DFT results

Within r2SCAN meta-GGA, U3ON2 [C2/m] is found to have a formation energy of -1.90 eV/atom.

Within r2SCAN+U, Na2Fe3F8 [R-3m] is found to have a formation energy of -2.65 eV/atom.

(SO2)(SOF2) [P-1] was studied in r2SCAN+D4, where its formation energy equals -1.37 eV/atom.

Li4CuAlSe4 [I222] was studied in r2SCANh, where its formation energy equals -1.14 eV/atom.

Within r2SCAN meta-GGA, U2Rh6B [Fm-3m] is found to have a formation energy of -0.74 eV/atom.

Within DFT (PBE), Ti6OsIr [Pm-3] is found to have a formation energy of -0.44 eV/atom.

Within r2SCAN+rVV10, YCuSe2 [P3m1] is found to have a formation energy of -1.42 eV/atom.

In the lab, MnSe (Fm-3m) shows a formation enthalpy of -172 kJ/mol, or -0.889 eV/atom. Within DFT (PBE), MnSe [Pnma] is found to have a formation energy of -0.07 eV/atom.

Within DFT (PBE), HfTiSi [I4/mmm] is found to have a formation energy of -0.72 eV/atom.

Within DFT (PBE), Y2H3 [R-3m] is found to have a formation energy of -0.62 eV/atom.

Within r2SCAN meta-GGA, YbCo3 [R-3m] is found to have a formation energy of -0.05 eV/atom.

Within DFT (PBE), ordered Cs0.5Rb0.5F [Fd-3m] is found to have a formation energy of -2.63 eV/atom.

Within DFT (PBE), Ca3BiBO3 [P63/mmc] is found to have a formation energy of -2.31 eV/atom.

MgZn2Be3Se6 [C222] was studied in r2SCANh, where its formation energy equals -1.01 eV/atom.

Within r2SCAN meta-GGA, Y2PtTl [P4/mmm] is found to have a formation energy of -0.88 eV/atom.

Within r2SCAN meta-GGA, LiCuS [Cmcm] is found to have a formation energy of -0.81 eV/atom.

K2ZnGe3 [P6/mmm] (nonmagnetic calculation) was studied in r2SCAN meta-GGA, where its formation energy equals -0.20 eV/atom.

Within r2SCAN+U, Fe3(PO4)2 [P21/c] is found to have a formation energy of -2.14 eV/atom.

Within r2SCAN+U, Cr3O4(OH)2 [C2/m] is found to have a formation energy of -1.96 eV/atom.

Within r2SCAN+U, BeCr2O7 [I41] is found to have a formation energy of -1.77 eV/atom.

Within r2SCAN meta-GGA, V7O5 [I4/mmm] is found to have a formation energy of -1.84 eV/atom.

When ZnCl2 (tetragonal) is measured, the formation enthalpy is -415.1 kJ/mol (298 K). ZnCl2 [Pnma] was studied in r2SCAN meta-GGA, where its formation energy equals -1.32 eV/atom.

HfZr4Sb4 [Cmcm] was studied in r2SCAN+rVV10, where its formation energy equals -0.75 eV/atom.

ZnNiMn3O8 [Cm] was studied in DFT (PBE), where its formation energy equals -1.50 eV/atom.

When GeS2 (phase not stated) is measured, the formation enthalpy is -125.4 kJ/mol, or -0.4332 eV/atom (298 K). GeS2 [I-42d] was studied in DFT (PBE), where its formation energy equals -0.32 eV/atom.

CsMnTiBr6 [P3m1] was studied in r2SCAN+U+rVV10, where its formation energy equals -1.51 eV/atom.

Within r2SCAN meta-GGA, CsCuHfSe2S [Cmcm] is found to have a formation energy of -1.37 eV/atom.

LuSc2Co [Cmcm] was studied in DFT (PBEsol), where its formation energy equals -0.19 eV/atom.

TaW3B4 [Pm] was studied in r2SCAN meta-GGA, where its formation energy equals -0.50 eV/atom.

MgPt2In [I4/mmm] was studied in r2SCAN meta-GGA, where its formation energy equals -0.75 eV/atom.

Within r2SCAN meta-GGA, LiRuB [Pbcm] is found to have a formation energy of -0.27 eV/atom.

Na2CrSe2 [Cmc21] was studied in DFT (PBE), where its formation energy equals -0.73 eV/atom.